Calculated properties

Compound	Space group	Method	Remark	Formation energy per atom [eV per atom]
Co2Ni3Cu	Cm	MACE-MPA-0 (machine-learned potential)	-	0.04
Lu8Te	P-62m	SevenNet-0 (machine-learned potential)	-	-0.26
ordered TlCl0.5I0.5	Amm2	GGA-PBEsol	doubtful: it includes the strain energy of another functional's geometry	-0.81
Au3NbSe4	P-43m	PW91	doubtful: it includes the strain energy of another functional's geometry	-0.37